Simulation summary

When monoclinic PdTeO3 in C2/m is calculated with r2SCAN+rVV10 (remark: doubtful), the harmonic mean of the directional hole effective masses is 1.678 m_0.